Simulation summary

Formula, System, Functional, Remark, Result
amorphous SiO2 with 4.1 F per nm², "etch step (*O)SiF3 + Cl(g) → *O• + SiClF3(g) (Cl• breaking the last Si-O back bond, from the Si side; once the site has reacted with 2 HF), at a site where one Si atom starts bonded to F at 1.56, F at 1.57, F at 1.57, O at 1.60 Å, 1.45 nm² cell", r2SCAN+rVV10, "not checked against measurements; one patch of a glass that a learned potential made; one site of one small amorphous model; the surface is metastable, as it has a lower form; without the halogen atom's spin-orbit coupling", "adsorption energy before reaction (negative if bound) -0.29 eV; reaction energy (from the separated reactants to the separated products) 1.46 eV; reaction energy (from the separated reactants to the adsorbed products, before desorption) 0.91 eV"
H-terminated Ge(110), "reaction Si2H6(g) + H* → Si2H5* + H2(g) (exchange with a surface group; the molecule's Si atom gives one of its own H atoms to the leaving group, and takes the surface's) at a surface Ge atom, 1.36 nm² simulation cell", HSE06-D3(BJ)//r2SCAN+rVV10, not checked against measurements, "adsorption energy before reaction (negative if bound) -0.34 eV; reaction energy (from the separated reactants to the separated products) -0.54 eV; reaction energy (from the separated reactants to the adsorbed products, before desorption) -0.58 eV; desorption energy of the gaseous product 0.04 eV"